Calculated properties

[PBE+D3(BJ)] bulk Janus 3R-MoSSe, 2D form, 2-layer (remark: doubtful): EA = 3.57 eV
[DFT (LDA)] rhombohedral Al₇AsSb₆ (R3m), neutral aluminum vacancy defect (Vac_Al) (site 3 of 7), supercell of 42 atoms: max. atomic spin moment ms = 0.199 μ_B
[DFT-PBE] MgZnO2 (Cmmm), (100) surface, 15.7 Å film: specific surface energy = 2.69 J/m^2
[PBE+D3(BJ)] rhombohedral ordered InSe₀.₅S₀.₅ (R3m), neutral selenium vacancy defect (Vac_Se), supercell of 28 atoms: calculated maximum bandgap in the neighbourhood of the Fermi energy = 0.861 eV, calculated E_gap (HOMO-LUMO) = 0.861 eV
[PBE0@PBE] orthorhombic BiSbO₂Br₂ (Imma): calculated band gap = 3.18 eV
[DFT (r2SCAN)] cubic tin diselenide (SnSe₂) (Fd-3m) (remark: doubtful: it includes the strain energy of another functional's geometry): E_f = -0.42 eV/atom; vs experiment: SnSe2 (P-3m1): formation enthalpy -124.7 kJ/mol, or -0.4308 eV/atom (298 K)
[PET-OMAD-S (machine-learned potential)] cubic AgCdSb (F-43m): volume per atom = 23.4 Å³/atom
[DFT-PBEsol] orthorhombic ordered Mg₀.₂₅Zn₀.₇₅O (010) surface (Amm2), 11.7 Å thick film (remark: doubtful: the cell's symmetry or starting geometry may have kept it from a lower structure): EA = 5.87 eV
[DFT-PBEsol] rhombohedral Mg₂TiGeO₆ (R3), gold atom occupying a magnesium lattice site (Au_Mg) (site 1 of 2), 1 of 8 replaced: lattice parameter a = 5.038 Å, lattice parameter c = 13.93 Å, average nearest-neighbor distance at the 6-coordinate dopant site = 2.257 Å, relative change in volume per atom = 2.462 %
[DFT (r2SCAN)] α-tungsten trioxide (P4/ncc), nitrogen atom occupying an oxygen lattice site (N_O) (next to 1 W), dopant: N, 4.17% (remark: doubtful: the cells may differ in a second way, such as a distortion that only some of them made, so their differences needn't come from the stated change): max. atomic spin moment ms = 0.449 μ_B
[r²SCAN+D3(BJ)-ATM] tetragonal TiAgAl₂ (P4/mmm) (remark: without LO-TO splitting): highest-frequency Γ mode without LO–TO splitting = 304 cm^-1
[PBE+D3(BJ)] trigonal ordered GaTe₀.₅Se₀.₅ (P-3m1), 2D form, layer number N = 1: direction-averaged hole mass mh (harmonic mean) = 0.191 m0